DFT results

Calculations on the (100) surface of In4GeS3 (I4/mmm) (11.2 Å film) with DFT-HSE06 yield a work function of 4.17 eV.
With BEEF-vdW, we obtain for AlGaIrCa(11-20) surface (R3m, no. 160) (4.3 Å thin film) a work function of 3.27 eV.